VCrMg₃₀O₃₂ in P4/mmm | r²SCAN+U | volume per atom: 9.4 Å3/atom
FeMnLaSi₂ in P4/nmm | r²SCAN | volume per atom: 17.7 Å3/atom